AFQMC run on tetragonal AgGaSe2 (space group P-4m2) finished: cohesive energy = 3.256 eV per atom [lab value: AgGaSe2 (I-42d): cohesive energy 3.651 eV per atom (mass spectrometry)]
AFQMC run on monoclinic CsKCAs2 (space group Cm), (1+1) SL finished: cohesive energy = 3.061 eV per atom
AFQMC run on trigonal MgZnO2 (space group P3m1), (1+1) SL finished: cohesive energy = 4.453 eV per atom